Simulation summary

crystal  case  method  remark  result
w-Ga₀.₇₅Sc₀.₂₅N:In with In at 2.08% of cation sites  cell and ions relaxed to zero stress, one Ga₃₅Sc₁₂InN₄₈ SQS cell, single ferroelectric domain  DFT-LDA  not checked against measurements  piezoelectric tensor component e33 1.57 C/m²; piezoelectric tensor component e31 -0.55 C/m²; piezoelectric tensor component e15 -0.30 C/m²; e31,f piezoelectric coefficient of a substrate-clamped film -1.28 C/m²
w-ZnO:Be with Be at 25% of cation sites  (0001) growth plane, 0% biaxial strain, one quasi-random Zn₃₆Be₁₂O₄₈ simulation cell, free of domain walls  r2SCAN+rVV10  not checked against measurements  piezoelectric tensor component e33 1.13 C/m²; piezoelectric tensor component e31 -0.60 C/m²; piezoelectric tensor component e15 -0.44 C/m²; e31,f piezoelectric coefficient of a substrate-clamped film -1.12 C/m²
wurtzite AlN with Zn on 16.7% of the cation sites and Si on 16.7% of the cation sites  (0001) film at -3% biaxial strain, one quasi-random Al32Zn8Si8N48 cell, single domain  r2SCAN+rVV10  not checked against measurements  piezoelectric tensor component e33 0.75 C/m²; piezoelectric tensor component e31 -0.73 C/m²; piezoelectric tensor component e15 -0.53 C/m²; e31,f piezoelectric coefficient of a substrate-clamped film -0.92 C/m²
polar orthorhombic HfO₂ (space group 29) with cation-site Be at 6.25% and compensating O vacancies on 3.12% of the O sublattice  no applied stress, random alloy modelled by one Hf₃₀Be₂O₆₂ SQS, single-domain, axis convention: 1 the longest axis, 3 parallel to P on the fluorite-referenced branch  HSE06 hybrid DFT  not checked against measurements  piezoelectric tensor component e33 -1.11 C/m²; piezoelectric tensor component e31 -1.71 C/m²; piezoelectric tensor component e32 -1.23 C/m²; piezoelectric tensor component e15 -0.11 C/m²; piezoelectric tensor component e24 0.64 C/m²
Hf₀.₅Zr₀.₅O₂ in space group Pca2₁ (No. 29)  no applied stress, random alloy modelled by one Hf₁₆Zr₁₆O₆₄ SQS, single-domain, axis convention: 1 the longest axis, 3 parallel to P on the fluorite-referenced branch  DFT-LDA  not checked against measurements  piezoelectric tensor component e33 -1.61 C/m²; piezoelectric tensor component e31 -1.24 C/m²; piezoelectric tensor component e32 -1.52 C/m²; piezoelectric tensor component e15 -0.17 C/m²; piezoelectric tensor component e24 0.74 C/m²
HfO₂:Sn (Pca2₁, Sn on 6.25% of cation sites)  (111) film with εxx = εyy = 0% in the film plane, one quasirandom Hf₃₀Sn₂O₆₄ supercell, monodomain, index 1 for the long axis, index 3 for the polarization direction relative to fluorite  DFT-LDA  not checked against measurements  piezoelectric tensor component e33 -1.62 C/m²; piezoelectric tensor component e31 -1.54 C/m²; piezoelectric tensor component e32 -1.43 C/m²; piezoelectric tensor component e15 -0.21 C/m²; piezoelectric tensor component e24 0.64 C/m²
w-Al₀.₆₇Sc₀.₃₃N:La with La at 16.7% of cation sites  cell and ions relaxed to zero stress, one Al₂₄Sc₁₆La₈N₄₈ SQS cell, single ferroelectric domain  HSE06 hybrid DFT  not checked against measurements  piezoelectric tensor component e33 2.10 C/m²; piezoelectric tensor component e31 -0.70 C/m²; piezoelectric tensor component e15 -0.47 C/m²; e31,f piezoelectric coefficient of a substrate-clamped film -1.93 C/m²
wurtzite Al0.67Sc0.33N with La on 16.7% of the cation sites  (0001) film at +1% biaxial strain, one quasi-random Al24Sc16La8N48 cell, single domain  DFT (PBEsol)  not checked against measurements  piezoelectric tensor component e33 2.47 C/m²; piezoelectric tensor component e31 -0.67 C/m²; piezoelectric tensor component e15 -0.42 C/m²; e31,f piezoelectric coefficient of a substrate-clamped film -2.29 C/m²